Calculated properties

IrPt (No. 129)
functional: r²SCAN
principal component of the electric field gradient at the iridium site: -2.25 ×10²¹ V/m²
EFG asymmetry parameter η at the Ir site: 0.00
magnitude of the Ir quadrupole coupling constant: 44.3 MHz
highest ν_NQR(Ir): 22.2 MHz
principal component of the electric field gradient at the platinum site: 0.72 ×10²¹ V/m²
EFG asymmetry parameter η at the Pt site: 0.00